Calculated properties

[PET-OMAD-S (machine-learned potential)] Cd4SSe2Te in P3m1, +1% biaxial strain in the (0001) plane: E_strain = 1.527 meV atom⁻¹, mean in-plane stress (negative in compression) = 0.808 GPa
[revTPSS] Hf1 O6 Sr2 Ti1 in P4/mmm (remark: doubtful): hole effective mass m_h* harmonically averaged over directions = 1.228 m₀